Computed values

Compound & Case & Method & Remark & Closest bonding distance of adsorbate Zr to surface Ge [angstrom] & Closest bonding distance of adsorbate Cl to surface Si [angstrom] & Largest change in zirconium-chlorine bond length on adsorption [angstrom] \\
\hline
ZrCl4 on clean Si0.5Ge0.5(100)-p(2×2) with buckled dimers & coverage 0.82 per nm², intact & r2SCAN+rVV10 & one random arrangement of the alloy & 2.96 & 2.26 & 0.267 \\